DFT results

| crystal | system | method | remark | result |
|---|---|---|---|---|
| Al2O3-covered, arsenic-terminated In0.5Ga0.5As(001) | model's 3 As atoms bonded to one Al, one As, one Ga and one In in the In0.5Ga0.5As in a stack | PBEsol on HSE06 geometries | atoms' shifts narrowly missed their lab check; one small model of the interface; the alloy is an ordered stand-in | mean initial-state As 3d binding-energy shift (relative to the mean line inside the In0.5Ga0.5As) 0.13 eV; lowest initial-state As 3d binding-energy shift (relative to the mean line inside the In0.5Ga0.5As) -0.04 eV; highest initial-state As 3d binding-energy shift (relative to the mean line inside the In0.5Ga0.5As) 0.25 eV |
| epitaxial AlAs constrained to the in-plane lattice of its GaAs(001) substrate | model's 40 As atoms bonded to four Ga in the GaAs in a stack | PBEsol on HSE06 geometries | atoms' shifts narrowly missed their lab check; one small model of the interface | mean initial-state As 3d binding-energy shift (relative to the mean line inside the GaAs) 0.00 eV; lowest initial-state As 3d binding-energy shift (relative to the mean line inside the GaAs) -0.01 eV; highest initial-state As 3d binding-energy shift (relative to the mean line inside the GaAs) 0.01 eV |
| epitaxial In0.5Ga0.5P constrained to the in-plane lattice of its GaAs(001) substrate | model's 48 As atoms bonded to four Ga in the GaAs in a stack | PBEsol on HSE06 geometries | atoms' shifts narrowly missed their lab check; one small model of the interface; the alloy is an ordered stand-in | mean initial-state As 3d binding-energy shift (relative to the mean line inside the GaAs) 0.00 eV; lowest initial-state As 3d binding-energy shift (relative to the mean line inside the GaAs) -0.01 eV; highest initial-state As 3d binding-energy shift (relative to the mean line inside the GaAs) 0.00 eV |
| epitaxial In0.5Al0.5As constrained to the in-plane lattice of its In0.5Ga0.5As(001) substrate | model's 40 As atoms bonded to two Al and two In in the In0.5Al0.5As in a stack | PBEsol on HSE06 geometries | atoms' shifts narrowly missed their lab check; one small model of the interface; the alloy is an ordered stand-in; includes this model's interface dipole | mean initial-state As 3d binding-energy shift (relative to the mean line inside the In0.5Ga0.5As) -0.17 eV; lowest initial-state As 3d binding-energy shift (relative to the mean line inside the In0.5Ga0.5As) -0.17 eV; highest initial-state As 3d binding-energy shift (relative to the mean line inside the In0.5Ga0.5As) -0.17 eV |